Calculated properties

Q: What does HSE06-D3(BJ)//r2SCAN+rVV10 with a CCSD(T) cluster correction give for the etch step (*O)3SiF + CH3F(g) → (*O)2SiF2 + *OCH3 (CH3F breaking the Si-O back bond) on α-cristobalite SiO₂(101) surface with a coverage of 4.9 F/nm² (lateral cell size: 1.63 nm²) (remark: r2SCAN+rVV10 missed its lab check on barriers)?
A: The reaction barrier measured from the adsorbed initial state is 2.98 eV, the transition state energy E_TS referenced to the free reactants is 2.75 eV, the E_a,rev is 2.54 eV and the overall energy barrier (largest rise from any state to a later one) is 2.98 eV.

Task: estimate the rev-vdW-DF2//r2SCAN+rVV10 result for the etch step (*Si)3Si• + SF6(g) → (*Si)3SiF + SF5(g) (the dangling bond taking F from SF6) on Si(111), with one H on each top Si atom (1.15 nm² cell) (remark: r2SCAN+rVV10 missed its lab check on barriers; semilocal DFT tends to lower or remove radicals' barriers).
Answer: reaction barrier measured from the adsorbed initial state 0.01 eV, transition state energy E_TS referenced to the free reactants -0.17 eV, E(TS) − E(adsorbed products) 1.77 eV and maximum energy increase from any state to any later state along the reaction path, counting desorption 0.28 eV